First-principles data

compound; space group; case; method; remark; result
Al4Cu4WTa3; Cm, No. 8; Zr_Ta defect (next to 5 Al, 7 Cu, 3 Ta and 1 W), Zr doping level: 16.7%; DFT (PBEsol); doubtful: the average over energy may be far from the value at the Fermi level itself, and can even change the other way; density of states within about 0.4 eV of the Fermi level 0.525 states/eV per atom
GaIn3Co8Fe4; Pm-3m, No. 221; -; PBEsol+DMFT; -; "largest lasting moment of a d shell in the paramagnet 2.709 μB; largest instantaneous moment of a d shell 2.871 μB"